Calculated properties

Crystal & System & Functional & Remark & Result \\
\hline
amorphous ternary oxide containing gallium and zinc in a mole ratio of 1 to 1 & O atom (bonded to 2 Ga and 2 Zn; 3.12 Å from the defect) at an O vacancy holding one H (charge -1; as H on metal; the missing O was bonded to 2 Ga and 2 Zn; nearest metals Ga at 1.3 Å, Zn at 1.8 Å, Zn at 2.1 Å, Zn at 3.2 Å and Zn at 3.4 Å) & DFT-r2SCAN & not checked against measurements; a learned potential made the glass; metals trap two of the electrons, and in HSE06 such forms are almost never as stable as charge +1; without the cell's charged background, about 0.2 eV higher per unit of positive charge; with the core hole its sign may differ & initial-state O 1s binding-energy shift (relative to its element's mean in the defect-free film) 0.29 eV; initial-state O 1s binding-energy shift (relative to the same atom without the defect) -0.30 eV \\
amorphous SiO$_2$ film surface with an areal OH density of 4.1/nm² & reaction O-H* + Al(iBu)3 → O-Al(iBu)2* + isobutane (Al(iBu)3 = triisobutylaluminium), at a gas pressure of 10 Pa, in a 1.45 nm² simulation cell & transition-state theory on HSE06-D3(BJ)//r2SCAN+rVV10 & r2SCAN+rVV10 missed its lab check on sticking probabilities; one patch of a glass that a learned potential made; the adsorbed and transition states count from slightly different forms of the surface; the reference surface relaxed to a lower form; the slab has a lower form & log10 of the net rate per site in s⁻¹, ignoring competing reactions (150 °C) 4.3; log10 of the net rate per site in s⁻¹, ignoring competing reactions (250 °C) 4.2; log10 of the net rate per site in s⁻¹, ignoring competing reactions (350 °C) 4.2; log10 of the net rate per site in s⁻¹, ignoring competing reactions (450 °C) 3.9 \\
Gd-doped layered hexagonal Ga$_{0.75}$Sc$_{0.25}$N (2.08% of cation sites, layers held flat) & zero stress, one Ga$_{35}$Sc$_{12}$GdN$_{48}$ special quasirandom structure (SQS) & r2SCAN+rVV10 & - & volume per cation site 23.34 Å³; c/a ratio 1.334 \\
dissociation of adsorbed SiBr$_2$Cl$_2$ into SiBr$_2$Cl* and Cl* on Si-terminated C54 TiSi$_2$(111) & - & rev-vdW-DF2 & not checked against measurements & reaction energy (each species adsorbed separately) -0.85 eV \\
N–Kr pair (neutral atoms, isolated) & lowest unrestricted SCF solution located & scalar-relativistic MP2 & unlike r2SCAN's & net number of unpaired spins (0.3 Å apart) 3 \\
gaseous SnI3 & name: tin triiodide & binary-encounter-Bethe (BEB) theory on Hartree-Fock orbitals with an ωB97M-V threshold & not checked against measurements & electron-impact ionization rate coefficient (Maxwellian electrons, kT = 2 eV) 1e-15 m³/s; electron-impact ionization rate coefficient (Maxwellian electrons, kT = 3 eV) 7.5e-15 m³/s; electron-impact ionization rate coefficient (Maxwellian electrons, kT = 5 eV) 4.1e-14 m³/s; electron-impact ionization rate coefficient (Maxwellian electrons, kT = 10 eV) 1.8e-13 m³/s \\
Mo monomer on a monolayer of Au strained pseudomorphically to W(110) & - & r2SCAN+rVV10 & not checked against measurements; the added element's arrangement is assumed & hopping diffusion barrier in the easiest direction 0.312 eV; barrier for exchange with a surface atom 0.597 eV \\
CH$_2$CHCHCH$_2$ adlayer on the Ir(111) surface & lateral cell area: 1.03 nm² & rev-vdW-DF2 & - & work function (1.0 per nm²) 4.93 eV; mean Bader charge per adsorbate (1.0 per nm²) -0.14 e; work function (1.9 per nm²) 4.53 eV; mean Bader charge per adsorbate (1.9 per nm²) -0.25 e; work function (2.9 per nm²) 4.43 eV; mean Bader charge per adsorbate (2.9 per nm²) -0.32 e \\
H-terminated Si(111) (one H per surface Si atom) & etch step (*Si)SiH2Cl + HCl(g) → *SiH + SiH2Cl2(g) (HCl breaking the last Si-Si back bond), 1.15 nm² slab model & RPBE//r2SCAN+rVV10 & r2SCAN+rVV10 missed its lab check on barriers & activation barrier (from the adsorbed state) 1.68 eV; transition-state energy (relative to the separated reactants) 1.70 eV; reverse barrier (from the adsorbed products) 2.41 eV \\
Si-Cl cleavage by OH⁻(aq) in SiH$_3$-Cl & direct reaction in 1 M etchant without forming an adduct, 3 extra explicit solvent waters & LC-ωPBE-D3(BJ)/SMD//B3LYP-D4 & this method missed its lab check; the change with temperature is unreliable; rough, as its top isn't a saddle & log10 of the Eyring rate per bond in s⁻¹ (80 °C, 1 mol/L of etchant) 6.8 \\
MnCl$_2$(10$\bar{1}$4) surface & reaction Mn* + 2 Cl* → Mn vacancy + MnCl2(g) at a top Mn atom (originally bonded to 5 Cl), A = 1.58 nm² per surface cell & ωB97M-V//r2SCAN+rVV10 & not checked against measurements & desorption energy of the etch product 3.09 eV \\
clean, fully strained Si$_{0.5}$Ge$_{0.5}$(001)-2×1, lattice-matched in plane to Si (strain −2.0%) & reaction C (adatom) + Si (top layer) → C (top layer) + Si (adatom) (an adatom's exchange into the top layer), lateral cell area of 2.36 nm² & transition-state theory on RPBE//r2SCAN+rVV10 & not checked against measurements; one random arrangement of the alloy & log10 of the rate constant of crossing the barrier in s⁻¹ (400 °C) 6.1; log10 of the rate constant of crossing the barrier in s⁻¹ (600 °C) 7.7; log10 of the rate constant of crossing the barrier in s⁻¹ (800 °C) 8.7; log10 of the rate constant of crossing the barrier in s⁻¹ (1000 °C) 9.4 \\
germanium-I & vacancy (v$_{Ge}$), at the measured lattice, charge -3, spin 1/2, about C1 symmetry, nucleus: Ge with 4 Ge at 2.46 to 2.54 Å, 5.57 Å from the atom with the most spin & DFT-HSE06 & probably depends on the cell's size; sensitive to the k-mesh; rough, as it's sensitive to the k-mesh; the isotropic part lacks core polarization & isotropic ⁷³Ge hyperfine coupling a -25.1 MHz; axial ⁷³Ge hyperfine coupling b (A∥ = a + 2b) -3.41 MHz \\
amorphous Ga$_2$O$_3$ (a-Ga$_2$O$_3$) & O atom (bonded to 3 Ga; 1.85 Å from the defect) at an O vacancy (charge +2; the missing O was bonded to 3 Ga; nearest metals Ga at 1.8 Å, Ga at 2.2 Å, Ga at 2.4 Å, Ga at 2.4 Å and Ga at 3.2 Å) & DFT-r2SCAN & not checked against measurements; a learned potential made the glass; includes a lasting rearrangement of the glass; without the cell's charged background, about 0.2 eV higher per unit of positive charge; with the core hole its sign may differ & initial-state O 1s binding-energy shift (relative to its element's mean in the defect-free film) 0.25 eV; initial-state O 1s binding-energy shift (relative to the same atom without the defect) 0.22 eV \\
layer of adsorbed OH on Ni/Si-terminated NiSi(010) (lattice parameters b < a < c) & lateral cell area: 1.16 nm² & RPBE//rev-vdW-DF2 & not checked against measurements; the surface itself rearranges; may be far too high, as forms that rebuild the surface were set aside & mean formation energy per adsorbate (13.9 per nm², against H2O(g) and H2(g)) -0.37 eV \\
AlN(10-10), with one NH2 on each top Al and one H on each top N, after replacing 6.5 NH2 per nm² by Cl & A = 0.93 nm² per surface cell & r2SCAN+rVV10 & from a provisional projection & mean ICOHP of the intact back bonds to N before the modification (surface Al bonded to 1 Cl of the added atoms) -5.41 eV; mean ICOHP of the intact back bonds to N after the modification (surface Al bonded to 1 Cl of the added atoms) -5.33 eV \\